At the EAM (force field) level, the (110) surface of Pt5Ag4 (space group I4/mmm) (12.0 Å film) shows a surface energy of 1.2 J m-2. At the vdW-DF-cx level, an As atom occupying a Mo lattice site (As_Mo) in A15 Mo3Ge (1 out of 24) shows a density of electronic states g(E) within roughly 0.4 eV on either side of the Fermi level of 0.509 states/eV per atom. According to r2SCAN, Sc4Au3Sn (space group R-3m, rhombohedral) has a calculated E_gap of 0.0 eV. According to r2SCAN, Nb substituting for Ge in pyrite-type GeN2 (space group Pa-3) (1 in 16) has a lattice constant a of 4.709 Å, an average bond length at the dopant site (6 nearest neighbors) of 2.112 Å and a lattice volume change on a per-atom basis of 2.003 %.